Y3Lu3Ta2O14 (space group C2) by HSE06@PBE => theoretical smallest direct gap 5.716 eV
LaBaNaBr6 (space group P3, No. 143), -1% biaxial strain in the (0001) plane by DFT-PBEsol => theoretical smallest direct gap 3.282 eV